r2SCAN predicts that amorphous gallium zinc oxide (1:1 Ga:Zn) with one O replaced by F (where the host O had one 1.83 Å bond to Ga and three bonds to Zn of 1.97, 2.07 and 2.31 Å) (remark: a learned potential made the glass; not checked against measurements; one site in one model) has an E_CBM - E(+1/−1) of -0.57 eV.